When BiCo5Zr12 in Immm, orthorhombic is calculated with r²SCAN, the nearest neighbours (Co–Co) is 2.48 Å, the nearest neighbours (Zr–Co) is 2.48 Å and the nearest neighbours (Zr–Bi) is 3.16 Å.
We ran r²SCAN+rVV10 on HgZnTe2 in R3m and found that its nearest neighbours (Zn–Te) is 2.63 Å and its nearest neighbours (Hg–Te) is 2.79 Å.
When ordered FeTe0.75Se0.25 in C2, monoclinic is calculated with r²SCAN+rVV10, the nearest neighbours (Fe–Se) is 2.43 Å and the nearest neighbours (Fe–Te) is 2.60 Å.
When Sc2Rh3Ga in P-3m1 is calculated with r²SCAN, the nearest neighbours (Sc–Rh) is 2.63 Å and the nearest neighbours (Rh–Ga) is 2.65 Å.